- ordered Hf0.5Zr0.5O2 in Pc, #7, magnesium–tantalum complex (MgHf–TaHf), polar orthorhombic phase, Hf and Zr in alternate (001) planes, charge 0, spin 1/2, about C1 symmetry, nucleus: Ta with 7 O at 1.87 to 2.26 Å, part of the defect, 3.76 Å from the atom with the most spin: PBEsol on HSE06 geometries Voronoi spin population of the atom 0.000 electrons